## α-cristobalite SiO2(101) with 4.9 single silanols per nm², band of the antisymmetric C-H stretch of CH3 bonded to N (the higher in wavenumber of 2 such; 9 modes per cell) at the reacting site after the step Zn-O-H* + Hf(NMe2)4 → Zn-O-Hf(NMe2)3* + HNMe2 (earlier: ZnMe2 binds at O-H and loses Me as CH4, then H2O replaces the grafted group's Me with OH, releasing CH4), 1.6 nm² cell
PBEsol results
remark: not checked against measurements; the product may have lower forms
surface-normal component of the infrared intensity per cell: 48 km/mol